First-principles data

We ran r²SCAN with HSE06 band edges on a Li interstitial (Li_i) in gamma-Ca3(PO4)2 (under the most favorable growth conditions for the defect) (remark: further charges may be stable) and found that its E_form at the VBM (q = +1) is -1.31 eV.